At the WC level, Cd2 Hg1 S4 Zn1 (Amm2) shows a bulk modulus B of 71 GPa.
According to HSE12, Mn2 Ni9 Pt1 (Cmmm) has a DOS near EF (about ±0.4 eV) of 0.217 states/eV per atom, a spin polarization ratio near the Fermi energy of -31.11 % and a largest on-site spin moment of 3.971 μB.
According to rev-vdW-DF2, a (101) film of Pt1 Ru2 Sc3 (thickness ≈ 12 Å, indexed as {310} in the underlying cubic cell) has an E_vac − EF of 3.60 eV.
At the r2SCAN meta-GGA level, Nb substituting for Ag in Ag (Fm-3m) (1 in 27) (remark: doubtful) shows a substitutional energy of 2.25 eV.
At the DFT (PBEsol) level, Pd5Au7 (C2/m) shows a ΔHf of -0.06 eV per atom.
According to DFT (PBEsol), a Co1 Ir1(001) slab (I4_1/amd) (5.6 Å thick film) has a DOS near EF (about ±0.2 eV) of 1.883 states/eV per atom, a spin polarization ratio near the Fermi energy of -14.01 % and a largest on-site spin moment of 1.302 μB.
According to HSE06 hybrid DFT, a neutral Pd antisite on the Sn site in Pd5 Sn1 Y1 (P4/mmm) (calculated in a cell of 28 atoms) has a DOS near EF (about ±0.4 eV) of 0.284 states/eV per atom.
At the r2SCAN meta-GGA level, KHfBr2Cl (Cmcm) shows a calculated band gap of 0.00 eV.
According to DFT-LDA, a (110) film of ScPtAgZn (about 9 Å thick) has an E_vac − EF of 4.15 eV.
According to HISS, a Cs1 H1 O1(010) slab (Pnma) (8.6 Å thick film) has a calculated direct band gap of 4.259 eV.
According to HSE06 hybrid DFT, an Al2 O1 Zr3(001) slab (P4_132) (5.5 Å thick film) (remark: doubtful: the gap is so narrow that the bands may be crossed or inverted) has a calculated direct band gap of 0.214 eV.
At the HISS+SOC level, Br substituting for I in a sheet of ThNI (25% Br) shows a calculated largest eigenvalue gap in the neighborhood of the Fermi level of 4.315 eV and a calculated occupied-unoccupied gap of 4.315 eV.
At the DFT (PBEsol) level, Pb incorporated on the Nb sublattice (5-fold site) in Ba1 Nb4 O6 (P4/mmm) (6.25% Pb-doped) shows a DOS near EF (about ±0.4 eV) of 0.245 states/eV per atom.
According to HISS, Ag8 Cu1 (P-3m1) has a DOS near EF (about ±0.4 eV) of 0.213 states/eV per atom.
At the HSE06 hybrid DFT level, Ba1 Mo1 O4 (P2_1/m) shows a calculated band gap of 5.79 eV. Experiment gives Ba1 Mo1 O4 (scheelite, I41/a) an optical gap of 4.5 eV (powder, ball-milled 5 h at 500 rpm, crystallite size 24 nm, UV-Vis absorption).
At the HISS level, a neutral Ni-site vacancy (next to 8 Ni and 4 Sb) in In1 Ni6 Sb1 (P4/mmm) (calculated in a cell of 32 atoms) (remark: doubtful: the average over energy may be far from the value at the Fermi level itself, and can even change the other way) shows a DOS near EF (about ±0.4 eV) of 0.394 states/eV per atom.